TASK gives H_i close to the Ge(001)–GeO2 boundary (5.0 Å into the amorphous GeO2 from interface 1, bonded to 1 O at charge +1, bonded to 1 O at charge -1) (remark: one site in one model; includes a wider rearrangement of the stack; the H stays a proton, with its electrons on the stack's own atoms; not converged with the cell's size; its depth differs with its charge; the same calculation in HSE06 missed its lab check) a defect effective U parameter centered on charge state 0 of 0.09 eV.